DFT results

formula & symmetry & system & method & remark & result \\
\hline
monoclinic ZrO2 & P21/c & C on O's site, charge +2, spin 1, on the O site with 3 Zr at a mean 2.09 Å, about C1 symmetry, nucleus: Zr with 6 O at 2.03 to 2.19 Å and 1 C at 2.40 Å, 2.4 Å from the atom with the most spin & HSE06 & this charge is never the stable one; the ground state is unsure & net f spin on the atom (in its PAW sphere) 0.002 electrons \\
hydroxylated monoclinic HfO2(-111), with 2.3 terminal OH and 2.3 bridging OH per nm² & - & F atom (in C5HF6O2; bonded to C; one of 6 alike) of reacted hexafluoroacetylacetone (enol) (split into C5HF6O2 (on Hf) and H (on O)), coverage 0.76 per nm² & r2SCAN ΔSCF on r2SCAN+rVV10 geometries & its lab check passed, but had no case like this; other products may be lower & core-level F 1s binding energy (from the vacuum level of the adsorbate-free surface, calibrated to one measured line) 693.50 eV \\
reaction NbH3Cp2(g) + 2 SiH3CH3(g) → NbSi2(s) + 2 CpH(g) + 5/2 H2(g) + 2 CH4(g) & - & - & rev-vdW-DF2 & this method missed its lab check, putting depositions too far uphill & electronic reaction energy -1.32 eV; reaction free energy with each gas at 1 bar (200 °C) -3.24 eV; reaction free energy with each gas at 1 bar (300 °C) -3.66 eV; reaction free energy with each gas at 1 bar (400 °C) -4.07 eV \\
D019 Ni3Zr & P6_3/mmc & at the r2SCAN equilibrium geometry & HSE06 + Boltzmann transport with a constant mean free path & not checked against measurements & transverse orbital magnetoresistance Δρ/ρ (averaged over three axes, with field times mean free path at 100 T nm) 1.5 %; transverse orbital magnetoresistance Δρ/ρ (averaged over three axes, with field times mean free path at 1000 T nm) 47 %; longitudinal orbital magnetoresistance Δρ/ρ (averaged over three axes, with field times mean free path at 100 T nm) 0.55 %; longitudinal orbital magnetoresistance Δρ/ρ (averaged over three axes, with field times mean free path at 1000 T nm) 11 % \\
surface reaction BO_ad → B_ad + O_ad on the Ni termination of δ-Ni2Si(100) (unit cell with b < a < c) & - & - & harmonic transition-state theory on rev-vdW-DF2 & this method missed its lab check on barriers & log10 of the forward rate constant in s⁻¹ (200 °C) -9.3; log10 of the forward rate constant in s⁻¹ (300 °C) -5.5; log10 of the forward rate constant in s⁻¹ (400 °C) -2.9; log10 of the backward rate constant in s⁻¹ (300 °C, per site at unit coverages) 7.4 \\
the product complex of the gas-phase protolysis IrF6 + HI → IrF5I + HF & - & quartet & r2SCAN-D4//ωB97X-D3(BJ) & not checked against measurements; strong spin-orbit coupling is left out & enthalpy at 298 K relative to the separated reactants -77.1 kJ/mol \\
amorphous oxide with a metal composition of In:Ga:Zn = 1:3:2 & - & O vacancy holding one H (charge 0; as H on metal; the missing O was bonded to 1 In and 3 Ga; nearest metals Ga at 1.7 Å, In at 2.2 Å, Ga at 2.3 Å, Ga at 2.4 Å and Ga at 3.0 Å) & HSE06 & not checked against measurements; a learned potential made the glass & energy relative to the mean of the two neighbouring charge states (positive if this form is never stable) 1.21 eV \\
Al in place of one Ti atom 5.1 Å below the Si/Ti-terminated Ti5Si3(0001) surface & - & - & RPBE on rescaled rev-vdW-DF2 geometries & the same calculation in rev-vdW-DF2 missed its lab check on pure metals; run without spin, though it may be magnetic & substitution energy (Al taken from solid Al, Ti returned to solid Ti) 1.27 eV \\
clean Ru(0001) & - & HfCl4 adsorbed on a full inhibitor layer of diethyl disulfide (bound by Et2S2 → 2 C2H5S*; 2.5 per nm²), less one molecule per cell,, 1.57 nm² supercell, gas pressure 10 Pa & transition-state theory on rev-vdW-DF2//r2SCAN+rVV10 & not checked against measurements; with estimated vibrations & log10 of the equilibrium fractional coverage by the intact molecule, ignoring reactions (250 °C) 0.0 \\
the reaction (EtCp)* + O* → cyclo[C(CHCH3)CHCHCHCH]* + OH* on Rh(111) & - & - & r2SCAN+rVV10//rev-vdW-DF2 & the same calculation in rev-vdW-DF2 missed its lab check; the barrier may be too low, as DFT didn't follow the whole path; the slab's lower magnetic state isn't used & activation barrier from the separately adsorbed reactants 1.16 eV \\
Co(NO) adsorbed on Si-terminated CoSi2(111) precovered with 2.7 Co per nm² & - & 1.12 nm² cell & RPBE//rev-vdW-DF2 & the same calculation in rev-vdW-DF2 missed its lab check on clean surfaces; the program warned about an electronic state & formation energy (against Co(s), NH3(g), H2O(g) and H2(g)) 1.68 eV; change in adsorption energy from the clean surface (positive if weaker) 0.38 eV \\
melt-quenched amorphous InGaZnO4 (quench rate 270 K/ps) & - & In atom (neighbours O at 2.01, 2.13, 2.15 and 2.20 Å; H at 1.88 Å; nearest metal Ga at 3.07 Å; 1.88 Å from the defect) at an O vacancy holding one H (charge -1; as H on metal; the missing O was bonded to 2 In and 1 Zn; nearest metals In at 1.9 Å, In at 2.0 Å, In at 2.6 Å, Ga at 3.2 Å and Ga at 3.3 Å) & HSE06 on r2SCAN geometries & such values missed their lab check, which had only other elements; a learned potential made the glass; metals trap two of the electrons, and in HSE06 such forms are almost never as stable as charge +1; includes a lasting rearrangement of the glass & quadrupole coupling C_Q of ¹¹⁵In -232 MHz; field-gradient asymmetry η 0.61 \\
cleavage of the Si–N bond of the silicon nitride cluster model SiF3-N(SiH3)2 by H3PO4 in aqueous solution & - & 3 additional explicit water molecules, 1 M etchant, associative mechanism & ωB97M-V/C-PCM//B3LYP-D4 & this method missed its lab check; the change with temperature is unreliable; ωB97M-V's Si-N barriers are far below those from measured etch rates & log10 of the Eyring rate per bond in s⁻¹ (80 °C, 1 mol/L of etchant) 4.0; log10 of the Eyring rate per bond in s⁻¹ (160 °C, 1 mol/L of etchant) 3.5 \\
2×1-reconstructed Si0.5Ge0.5(100) surface, one F per dimer atom & - & etch step (*Si)2(*SiF)GeF + F(g) → (*Si)(*SiF)GeF2 + *Si• (F• breaking the Ge-Si back bond, from the Ge side), reactant-state bonds at one Ge centre: r(Ge–F) = 1.74 Å, r(Ge–Si) = 2.40/2.41/2.46 Å, cell area = 1.22 nm² & RPBE//r2SCAN+rVV10 & not checked against measurements; its electronic state is in doubt; one random arrangement of the alloy & reaction energy (from the separated reactants to the product) -2.64 eV \\
Si(100)(2×1) with 0.5 ML OH and 0.5 ML H paired on each dimer, with OH confined to one side of the row & - & Ta atom (bonded to 5 N, and to O of the surface) of intact adsorbed Ta(NMe2)5, surface concentration Γ = 0.85 nm⁻² & r2SCAN+rVV10 & - & shortest bond length Ta-N 1.98 Å; longest bond length Ta-N 2.14 Å; bond length Ta-O (to the surface) 2.55 Å; height above the adsorbate-free surface's top heavy atom 2.6 Å \\
the aqueous reaction Si(CH3)3(NHSi(OH)3) + H2O → Si(CH3)3(NH2) + Si(OH)4 & - & undissociated molecules at 1 mol/L in pure water, no explicit solvent & ωB97M-V/C-PCM//B3LYP-D4 & checked against only a few measurements & Gibbs energy of reaction at 25 °C -41.3 kJ/mol \\
SrTiO3 (perovskite, 8 f.u. cell, 1 C in place of Ti) & - & stress-free, space group P1, pseudocubic axes a ≤ b ≤ c & r2SCAN+rVV10 & this method missed its lab check; the cell is polar, so this may be a frozen ferroelectric's response; omits the quantum motion that keeps real SrTiO3 non-polar & soft-mode frequency along a 150 cm-1; soft-mode frequency along b 73 cm-1; soft-mode frequency along c 32 cm-1; soft-mode share of the ionic permittivity along a 0.23; soft-mode share of the ionic permittivity along b 0.11; soft-mode share of the ionic permittivity along c 0.11 \\
cubic Ge & Fd-3m & Zr substituting for Ge at an extrinsic stacking fault (ESF) on (111), defect charge of 0 & HSE06 on r2SCAN geometries (VASP) & not checked against measurements; a lower structure may be missing & segregation energy (on the site nearest the fault plane, negative if bound) -0.463 eV \\
cubic Pd3CaO4 & Pm-3n & at the r2SCAN equilibrium geometry & r2SCAN + SOC + Boltzmann transport with a constant mean free path & not checked against measurements; it has a gap, or nearly one, in some functional, so may be no metal & transverse orbital magnetoresistance Δρ/ρ (averaged over three axes, with field times mean free path at 100 T nm) 4.5 %; transverse orbital magnetoresistance Δρ/ρ (averaged over three axes, with field times mean free path at 1000 T nm) 150 %; longitudinal orbital magnetoresistance Δρ/ρ (averaged over three axes, with field times mean free path at 100 T nm) 1.1 %; longitudinal orbital magnetoresistance Δρ/ρ (averaged over three axes, with field times mean free path at 1000 T nm) 16 % \\
fcc Al(100) under a thin melt-quenched SiO2 layer & - & layer of 40 atoms per nm², mean of 2 samples, 128 Å² surface cell & r2SCAN & not checked against measurements; a learned potential made the layer & fraction of reflected electrons that keep their in-plane wavevector 0.27; fraction of electrons reflected into another band 0.11 \\
gas-phase ion-pair formation e⁻ + SnHMe2 → SnMe2⁺ + H⁻ + e⁻ & - & - & PBE0-D3(BJ)//ωB97X-D3(BJ) & not checked against measurements & thermochemical threshold energy at 0 K 8.92 eV \\
hydrolysis of the Si–N bond in the SiCN cluster model Si(OH)3-N(CH3)2 by H2O in aqueous solution & - & in neat water with 3 additional explicit waters, associative route & ωB97M-V/SMD//B3LYP-D4 & this method missed its lab check; ωB97M-V's Si-N barriers are far below those from measured etch rates & gas-phase electronic part of the Gibbs energy barrier at 25 °C -21.1 kJ/mol; continuum solvation part of the Gibbs energy barrier at 25 °C 9.7 kJ/mol; zero-point part of the Gibbs energy barrier at 25 °C 11.4 kJ/mol; thermal enthalpy part of the Gibbs energy barrier at 25 °C -5.3 kJ/mol; entropic (-TΔS) part of the Gibbs energy barrier at 25 °C 54.3 kJ/mol \\
cubic Cu & Fm-3m & Rh_Cu-O_i pair, 108-site supercell, pair separation 4.06 Å, 1 common host neighbor, O coordinated by 6 Cu & RPBE on rescaled r2SCAN geometries & not checked against measurements & binding energy (positive if they attract) 0.001 eV \\
the gas-phase dissociative electron attachment e⁻ + MoCp(OH) → Mo(OH) + Cp⁻ & - & - & PBE0-D3(BJ)//ωB97X-D3(BJ) & not checked against measurements & thermochemical threshold energy at 0 K 2.23 eV \\